Computed values

At the HISS level, low-density amorphous InGaZnO4 (mass density 5.53 g/cm³) containing an O_i defect (at a site where it rests at charge 0 as a peroxide ion, with O bonded to Zn at 2.09 Å, In at 2.12 Å, and O bonded to Zn at 2.14 Å, In at 2.15 Å) (remark: a learned potential made the glass; not checked against measurements, and a related check on crystals missed; one site in one model) shows a (0/-2) thermodynamic transition level below the conduction band edge of 1.91 eV and a (0/-2) thermodynamic transition level above the valence band edge of 1.51 eV.
According to r²SCAN+rVV10, C replacing B next to a vacant N site in a free-standing h-BN monolayer (remark: the conduction band edge is a weakly bound state; such values missed their lab check) has a (+2/+1) thermodynamic transition level below the conduction band edge of 6.36 eV, a (+1/0) thermodynamic transition level below the conduction band edge of 3.98 eV and a (0/-1) thermodynamic transition level below the conduction band edge of 0.60 eV.
According to HISS, oxygen interstitial (O_i) in a-In-Ga-Zn-O with In:Ga:Zn = 3:1:1 (at a site where it rests at charge 0 as a peroxide ion, with O bonded to In at 2.16 Å, In at 2.19 Å, and O bonded to In at 2.16 Å, In at 2.19 Å, Zn at 2.48 Å) (remark: a learned potential made the glass; not checked against measurements, and a related check on crystals missed; one site in one model) has a (0/-2) thermodynamic transition level below the conduction band edge of 0.95 eV and a (0/-2) thermodynamic transition level above the valence band edge of 2.05 eV.
At the HISS level, an O2_i molecule in a-In-Ga-Zn-O at an In:Ga:Zn atomic ratio of 5:1:6 (at a site beside a void where it rests at charge 0 as a triplet O2 molecule, with O bonded to Zn at 2.33 Å, and O bonded to In at 2.56 Å) (remark: a learned potential made the glass; not checked against measurements, and a related check on crystals missed; one site in one model) shows a (0/-2) thermodynamic transition level below the conduction band edge of 1.02 eV.
At the DD-PBE0 level, O-vacancy defect in a-In-Ga-Zn-O of metal composition In:Ga:Zn = 2:1:3 (atomic) (162-atom sample no. 1) (remark: a learned potential made the glass; not checked against measurements) shows a trap depth below EC of the (+2/0) level, with the energetically preferred site taken for each charge of -0.32 eV.
At the HISS level, amorphous indium gallium oxide (1:5 In:Ga) with one O replaced by N (at an O site originally bonded to Ga at 1.87 Å, Ga at 1.94 Å, In at 2.16 Å) (remark: a learned potential made the glass; not checked against measurements, and a related check on crystals missed; a single hole may be bound too weakly; one site in one model) shows a (0/-1) thermodynamic transition level below the conduction band edge of 1.98 eV and a (0/-1) thermodynamic transition level above the valence band edge of 2.15 eV.
At the HISS level, amorphous indium gallium oxide (2:1 In:Ga) with one O replaced by F (at an O site originally bonded to Ga at 1.92 Å, Ga at 1.93 Å, In at 2.12 Å, In at 2.17 Å) (remark: a learned potential made the glass; not checked against measurements; one site in one model) shows a (+1/-1) thermodynamic transition level below the conduction band edge of -1.05 eV.
According to r2SCAN, oxygen interstitial (O_i) in a-In-Ga-Zn-O with In:Ga:Zn = 1:1:2 (at a site where it rests at charge 0 as a peroxide ion, with O bonded to Zn at 2.01 Å, In at 2.17 Å, and O bonded to Zn at 1.97 Å, In at 2.29 Å) (remark: a learned potential made the glass; not checked against measurements, and a related check on crystals missed; the RPA puts such levels lower in energy; one site in one model; includes a lasting rearrangement of the glass) has a (0/-2) thermodynamic transition level below the conduction band edge of 0.78 eV.